amorphous InGaZnO4 with a low mass density of 4.75 g cm⁻³, O atom (bonded to 1 In, 1 Ga and 1 Zn; 3.01 Å from the defect) at an O vacancy (charge 0; the missing O was bonded to 1 In, 1 Ga and 1 Zn; nearest metals Ga at 1.5 Å, In at 1.9 Å, Zn at 2.2 Å, Ga at 3.3 Å and Ga at 3.4 Å) / r2SCAN (remark: such values missed their lab check; a learned potential made the glass) / quadrupole coupling C_Q of ¹⁷O 4.86 MHz / field-gradient asymmetry η 0.46